Compound & Symmetry & Method & Average volume per atom [Å^3/atom] \\
\hline
YBO2Te & Cmc21 & DFT-r2SCAN & 21.3 \\
Dy$_{3}$ONS$_{2}$ & C2/m, No. 12 & DFT-r2SCAN & 19.3 \\
KReOBr$_{4}$ & C2/m, No. 12 & r2SCAN+rVV10 & 25.7 \\
Co$_{3}$Ir$_{7}$ intermetallic & C2/m, No. 12 & DFT-r2SCAN & 13.4 \\